First-principles data

Compound & Symmetry & Case & Functional & Remark & Surface energy [J/m2] & observed \\
\hline
BaRhCu₂ & R3̄m & (112̄0) slab, film 8.5 angstroms in thickness & HSE06 & doubtful: it includes the strain energy of another functional's geometry & 0.97 & - \\
NaO & Cmce & (1 1 0) slab, film 10.7 angstroms in thickness & N12-SX & doubtful: it includes the strain energy of another functional's geometry & 0.59 & - \\
Ag4CuAl3 & P2/m & (110) surface, 12.3 Å film & EAM (force field) & - & 1.07 & - \\
CrIr₅ & P6̄2m & (101̄0) slab, film 12.2 angstroms in thickness & r2SCAN & doubtful: it includes the strain energy of another functional's geometry & 3.45 & - \\
Cd4ZnO5 & R3m & (11-20) surface, 5.2 Å film & r2SCAN & - & 0.89 & - \\
V₄SnC₂Se & P6̄m2 & (112̄0) slab, film 4.6 angstroms in thickness & r2SCAN & - & 1.83 & - \\
FePd₂Ni₅ & I4/mmm & (1 0 0) slab, film 3.6 angstroms in thickness & MACE-MPA-0 (machine-learned potential) & - & 1.81 & - \\
MgLaCuZn & F-43m & (110) surface, 4.9 Å film & MS-PBEl & doubtful: it includes the strain energy of another functional's geometry & 0.89 & - \\
Al5P2Sb3 & I-4m2 & (100) surface, 4.2 Å film & r2SCAN+rVV10+SOC & doubtful: it includes the strain energy of another functional's geometry & 0.69 & - \\
Co₂Ni₂Cu & P3̄m1 & (101̄0) slab, film 8.5 angstroms in thickness & EAM (force field) & - & 2.16 & - \\
W₂MoCrN₄ & P6̄m2 & (112̄0) slab, film 7.0 angstroms in thickness & MS-B86bl & doubtful: it includes the strain energy of another functional's geometry & 2.24 & - \\
VCo₆Ge₆ & P6/mmm & (101̄1) slab, film 3.7 angstroms in thickness & PET-OMat-S (machine-learned potential) & - & 1.33 & - \\
ZrNi₅B₂ & Immm & (1 0 0) slab, film 8.4 angstroms in thickness & r2SCAN & - & 2.64 & - \\
Ta₂Au & Fmmm & (0 1 0) slab, film 10.6 angstroms in thickness & PBEsol & - & 2.38 & - \\
Mn₆Co₅Ni & Immm & (0 0 1) slab, film 6.0 angstroms in thickness & PBEsol & - & 2.77 & - \\
Ti₂Nb₃Ru₅ & C2/m & (1 0 0) slab, film 12.9 angstroms in thickness & PBEsol & - & 2.68 & - \\
Ni₄ZnAl₃ & P4/mmm & (1 1 0) slab, film 6.1 angstroms in thickness & SG4 & doubtful: it includes the strain energy of another functional's geometry & 1.86 & - \\
Y6NiBr10 & P-1 & (001) surface, 8.3 Å film & r2SCAN+rVV10 & - & 0.20 & - \\
ZrAuCu & P-6m2 & (11-20) surface, 6.7 Å film & HISS & doubtful: it includes the strain energy of another functional's geometry & 1.96 & - \\
SrSbO₂Cl & P2₁/m & (1 1 0) slab, film 10.5 angstroms in thickness & HISS & doubtful: it includes the strain energy of another functional's geometry & 0.36 & - \\
Pt & I4/mmm & (1 1 0) slab, film 21.3 angstroms in thickness & r2SCAN+SOC & doubtful: it includes the strain energy of another functional's geometry & 1.56 & Pt (Fm-3m): mean surface energy = 2.28 J/m² (polycrystal) \\
HfZr₄Zn & P4/mmm & (1 1 0) slab, film 8.9 angstroms in thickness & HSE06 & doubtful: it includes the strain energy of another functional's geometry & 1.64 & - \\
SrNiCu2 & R-3m & (10-10) surface, 7.1 Å film & HSE06 & doubtful: it includes the strain energy of another functional's geometry & 1.12 & - \\
LaSc₂Ga₄ & Immm & (1 0 0) slab, film 10.2 angstroms in thickness & PET-MAD-S 1.6 (machine-learned potential) & - & 1.38 & - \\
NbRuCu & I4mm & (1 1 0) slab, film 4.6 angstroms in thickness & r2SCAN+D3(BJ)-ATM & - & 2.35 & - \\
Ti₄Pt₅Zn & P4/mmm & (1 1 0) slab, film 7.9 angstroms in thickness & HSE06 & doubtful: it includes the strain energy of another functional's geometry & 2.10 & - \\
Ru2CoNi2Al3 & R3m & (11-20) surface, 8.2 Å film & r2SCAN & - & 2.15 & - \\
MgZn₂Se₃ & I4̄m2 & (1 0 0) slab, film 4.0 angstroms in thickness & r2SCAN & - & 0.38 & - \\
TaRuCu₂ & I4/mmm & (1 0 0) slab, film 3.6 angstroms in thickness & r2SCAN & - & 2.29 & - \\
Mn₃Fe₂Co₂ & R3m & (112̄0) slab, film 4.8 angstroms in thickness & r2SCAN & doubtful: it includes the strain energy of another functional's geometry & 1.41 & - \\
RuRhCoAl & P3m1 & (11-20) surface, 8.2 Å film & LDA & doubtful: it includes the strain energy of another functional's geometry & 2.64 & - \\
SrRuPF & P4/nmm & (1 0 0) slab, film 6.0 angstroms in thickness & HISS & doubtful: it includes the strain energy of another functional's geometry & 1.36 & - \\